First-principles data

Within HISS, a vacancy–nitrogen defect pair (V<sub>Zn</sub>–N<sub>O</sub>) in InGaZnO<sub>4</sub> [P2/m] (ordered cation arrangement, at the O site with 2 Ga and 2 Zn nearest neighbours, mean distance 2.03 Å, net magnetization 0 μB in charge state -1 and 1 μB in charge state -2, metastable structure in charge state -1) (remark: one charge is never the lowest (negative U); a lower electronic state was found; such values missed their lab check) is found to have a PL FWHM (0 K, electron capture, initial charge -1) of 0.51 eV.
A copper–scandium defect pair (Cu<sub>i</sub>–Sc<sub>Hf</sub>) in baddeleyite-type HfO<sub>2</sub> (spin magnetic moments of 0 and 1 μB in charge states +2 and +1, respectively) was studied in DFT (r2SCAN) (remark: such values missed their lab check), where its PL FWHM (0 K, electron capture, initial charge +2) equals 0.55 eV.